DFT results

Task: estimate the binary-encounter-Bethe (BEB) theory on Hartree-Fock orbitals with an ωB97M-V threshold result for gaseous BH2Me (name: methylborane) (remark: not checked against measurements).
Answer: electron-impact ionization rate coefficient (Maxwellian electrons, kT = 2 eV) 6.9e-17 m³/s, electron-impact ionization rate coefficient (Maxwellian electrons, kT = 3 eV) 7.7e-16 m³/s, electron-impact ionization rate coefficient (Maxwellian electrons, kT = 5 eV) 6.2e-15 m³/s and electron-impact ionization rate coefficient (Maxwellian electrons, kT = 10 eV) 3.7e-14 m³/s

Q: What does harmonic transition-state theory on r²SCAN+rVV10//rev-vdW-DF2 give for the reaction CH3C(CH3)NH2* → CH3C(CH3)NH* + H* on Rh(111) (remark: the same calculation in rev-vdW-DF2 missed its lab check on barriers; the slab's lower magnetic state isn't used)?
A: The log10 of the forward rate constant in s⁻¹ (200 °C) is 1.6, the log10 of the forward rate constant in s⁻¹ (300 °C) is 3.6, the log10 of the forward rate constant in s⁻¹ (400 °C) is 5.0 and the log10 of the backward rate constant in s⁻¹ (300 °C, per site at unit coverages) is 1.3.

Task: estimate the r²SCAN+rVV10//rev-vdW-DF2 result for the dissociation of MoF4* into MoF3* and F* on Si-terminated hexagonal MoSi2(10-11) (remark: the same calculation in rev-vdW-DF2 missed its lab check; the surface itself rearranges).
Answer: activation barrier from the adsorbed reactant 0.39 eV

Task: estimate the rev-vdW-DF2//r²SCAN+rVV10 result for the reaction O-[C4H12NSi]* + MoCl5 → O-MoCl4* + [C4H12NSi]Cl at a full inhibitor layer of bis(dimethylamino)dimethylsilane (bound by SiMe2(NMe2)2 + H* → SiC4H12N* + C2H7N; 1.7 per nm²) on amorphous HfO2 surface with an OH density of 6.7 nm⁻² (1.19 nm² cell) (remark: not checked against measurements; one patch of a glass that a learned potential made; other bonds change too).
Answer: reaction energy (from the separated reactants to the adsorbed products) -1.00 eV and reaction energy (from the separated reactants to the separated products) -0.35 eV

Task: estimate the ωB97M-V//ωB97X-D3(BJ) result for the splitting of a free C2HCl3 molecule into neutral CCl2CCl and H fragments (parent molecule: trichloroethylene) (remark: not checked against measurements).
Answer: bond dissociation energy at 0 K 4.73 eV

Task: estimate the TASK on r²SCAN+rVV10 geometries result for an MFM capacitor at V = 0 (film: Pca21 ZrO2 (001), both electrodes: TaC (111) with Ta termination) (8 cation planes thick, rock-salt TaC strained to fit the film, abrupt single-domain model, polarization counted from cubic fluorite) (remark: not checked against measurements).
Answer: out-of-plane electric field in the film (negative if it opposes the polarization) 3.6 MV/cm

Q: What does r²SCAN+rVV10 give for the band of the scissor of NH2 bonded to Si (7 modes per cell) at the reacting site before the step N-H* + MoF6 → N-MoF5* + HF on (0001) surface of β-Si3N4 bearing 6.0 NH2 and 6.0 NH per square nanometer (1.5 nm² cell) (remark: not checked against measurements)?
A: The infrared intensity (per cell, field normal to the surface) is 220 km/mol.

Task: estimate the RPBE//rev-vdW-DF2 result for O atom transfer from adsorbed CH3C(O)CHC(CH2)O to the Si-terminated NiSi2(111) surface, leaving CH3C(O)CHCCH2* (remark: the surface itself rearranges).
Answer: activation barrier from the adsorbed reactant 0.61 eV

Q: What does PBEsol ΔSCF on r²SCAN+rVV10 geometries give for a surface Ga atom (bonded to 4 O, and to N of the adsorbate; 2.0 Å below the adsorbate-free surface's top heavy atom) beside intact adsorbed Sn(NMe2)4 on clean a-InGaZnO4 slab (coverage 0.86 per nm²) (remark: its lab check passed, but had no case like this; one small patch, and a learned potential made the glass)?
A: The core-level Ga 2p3/2 binding-energy shift (relative to the substrate's own line) is 0.15 eV.

Task: estimate the transition-state theory on rev-vdW-DF2//r²SCAN+rVV10 result for the reaction [C5H7O2]* + Mo(C6H6)2 → [C5H7O2]Mo(C6H6)* + C6H6 at a full inhibitor layer of acetylacetone (enol) (bound by Hacac → C5H7O2* + ½ H2; 3.3 per nm²), less one molecule per cell, on Mo(110) (clean surface) (1.54 nm² cell, gas at 10 Pa) (remark: not checked against measurements; from a constrained structure, not a true saddle; the constraint may raise the top; with estimated vibrations).
Answer: log10 of the rate constant of the reaction from the adsorbed state in s⁻¹ (250 °C) -11.7

Task: estimate the ωB97X-D3(BJ) result for the gas-phase reaction CH3CH2SH + cyclo[OSiH2OSiH2OSiH2OSiH2] → CH3CH2SSiH2OSiH2OSiH2OSiH2OH (second reactant: a molecular model of a siloxane ring of four Si; surface modeled: silica).
Answer: reaction entropy at 298 K and 1 bar -162.7 J/(mol K) and zero-point contribution to the reaction enthalpy 8.3 kJ/mol

Q: What does RPBE give for the Σ21 (111) twist grain boundary in fcc Cu (remark: the same calculation in r2SCAN missed its lab check)?
A: The grain boundary energy is 0.332 J/m².

Q: What does a collision-limit estimate on PBE0-D3(BJ) with Lindemann falloff give for the gas-phase reaction Ru(C2H5)Cp(CO)2 → Ru(C2H5)(CO)2 + Cp (remark: not checked against measurements)?
A: The log10 of an upper bound on the rate constant in s⁻¹ (300 °C, in 100 Pa of N2) is -12.0.

Task: estimate the RPBE//rev-vdW-DF2 result for the surface reaction PtCl2* → PtCl* + Cl* on the Si-terminated PtSi(011) surface (axes b < a < c) (remark: the surface itself rearranges).
Answer: activation barrier from the adsorbed reactant 0.53 eV

Task: estimate the rev-vdW-DF2 result for the reaction TiCl* + H* → Ti* + HCl* on Si-terminated C54-TiSi2(111) (remark: this method puts whole depositions too far uphill).
Answer: reaction energy (each species adsorbed separately) 2.18 eV

Task: estimate the rev-vdW-DF2 with HSE06 band edges result for a Cu interstitial (Cu_i) in c-boron monophosphide (with the pure elements as reservoirs) (remark: a lower state may be missing; not checked against measurements).
Answer: formation energy with Fermi level in mid gap 4.10 eV and most stable charge with Fermi level in mid gap 1 e

Q: What does transition-state theory on rev-vdW-DF2//r²SCAN+rVV10 (no better than guessing on published processes) give for the initial uptake of TiCl4 after the inhibitor acetic acid (100 Pa; a layer with a one-molecule gap in each cell wherever it stays) on pristine TiN(100) against an amorphous SiO2 surface carrying 4.1 OH groups per nm² (precursor at 10 Pa) (remark: this method missed its lab check on sticking probabilities; first steps on ideal surfaces, not a film's selectivity; one patch of a glass that a learned potential made; the limits are for a further step that takes 1 s or no time; the slab has a lower form; this approach missed its lab check on selectivity; uptake on TiN(100) is rough)?
A: The lower limit of log10 of the uptake rate on TiN(100) over that on SiO2 (150 °C) is -0.9 and the upper limit of log10 of the uptake rate on TiN(100) over that on SiO2 (150 °C) is 6.3.

Q: What does ωB97X-D3(BJ) give for gaseous Si(CH2Ph)(OMe)3⁺ (doublet, cation of: (benzyl)trimethoxysilane)?
A: The zero-point energy is 6.774 eV.

Q: What does scalar-relativistic r²SCAN give for an isolated neutral B–V atom pair (lowest electronic state found, spin-unrestricted)?
A: The net number of unpaired spins (0.1 Å apart) is 2, the net number of unpaired spins (0.9 Å apart) is 2, the net number of unpaired spins (1 Å apart) is 2, the net number of unpaired spins (1.1 Å apart) is 2, the net number of unpaired spins (1.2 Å apart) is 2 and the net number of unpaired spins (1.3 Å apart) is 2.

Q: What does rev-vdW-DF2 give for the reaction cyclo[CCH(O)CH2CH2CCHCH2CH]* → CCHCH2CHCCH2CH2CHO* on Ru(0001)?
A: The C-C distance in the transition state (breaking bond) is 2.00 Å, the magnitude of the transition state's imaginary frequency (rigid slab) is 428 cm-1, the net Bader charge on the adsorbate in the transition state is -1.16 e and the zero-point correction to the forward barrier is -0.05 eV.

Task: estimate the DD-PBE0 result for V_O defect in amorphous In-Ga-Zn oxide, In/Ga/Zn = 1/3/2 (168-atom sample no. 1, Fermi level at the conduction band minimum, against ½O2) (remark: a learned potential made the glass; not checked against measurements).
Answer: formation energy at the most stable site (charge 0) 2.94 eV

Task: estimate the r2SCAN result for SiC (carborundum) (space group P6_3mc) (4H polytype, in tension along [2-1-10], other stresses relaxed).
Answer: distance between the Si-C neighbours that the load stretches most (at 12.5% tensile strain) 2.008 Å, distance between the Si-C neighbours that the load stretches most (at 15% tensile strain) 2.035 Å, distance between the Si-C neighbours that the load stretches most (at 17.5% tensile strain) 2.064 Å, distance between the Si-C neighbours that the load stretches most (at 20% tensile strain) 2.093 Å, distance between the Si-C neighbours that the load stretches most (at 22.5% tensile strain) 2.123 Å and distance between the Si-C neighbours that the load stretches most (at 25% tensile strain) 2.152 Å

Task: estimate the optB88-vdW//r²SCAN+rVV10 result for the reaction O-H* + Hf(NMe2)4 → O-Hf(NMe2)3* + HNMe2 (Hf(NMe2)4 = tetrakis(dimethylamido)hafnium) at a full inhibitor layer of aniline (bound by aniline + OH* → C6H6N* + H2O; 3.6 per nm²) on (0001) surface of wurtzite CoO bearing 5.7 bridging OH groups per square nanometre, representing cobalt native oxide (1.40 nm² cell) (remark: not checked against measurements; this method nearly closes the oxide's gap).
Answer: transition-state energy (relative to the separated reactants) 0.03 eV and activation barrier (from the adsorbed state) 1.06 eV

Q: What does LAK on r²SCAN geometries give for an O atom (bonded to 3 In and 1 Zn; 3.81 Å from the defect) at an O vacancy (charge 0; the missing O was bonded to 1 In, 1 Ga and 1 Zn; nearest metals Ga at 1.4 Å, In at 1.8 Å, Zn at 2.4 Å, Zn at 3.2 Å and Zn at 3.3 Å) in a-In–Ga–Zn–O with cation ratio In:Ga:Zn = 1:1:2 (remark: such values missed their lab check; a learned potential made the glass)?
A: The quadrupole coupling C_Q of ¹⁷O is 2.67 MHz.